* C9H15N3O in P-1, No. 2: r2SCAN+rVV10 elastic stiffness constant C11 22.1 GPa, elastic stiffness constant C12 8.5 GPa, elastic stiffness constant C13 6.5 GPa, elastic stiffness constant C22 34.2 GPa, elastic stiffness constant C23 10.1 GPa, elastic stiffness constant C33 17.9 GPa